| formula | space group | system | functional | energy of formation [eV/atom] |
|---|---|---|---|---|
| rhombohedral ordered YTe0.5Se0.5 | R3m | - | r²SCAN | -1.81 |
| PrIr2Zn4 | P42/mnm | - | r2SCAN+rVV10 | -0.42 |
| As2Te2Se | R-3m | - | r2SCAN+D4 | -0.04 |
| tetragonal Al2CuAgTe4 | I-4 | no spin | HSE06+D3 | -0.39 |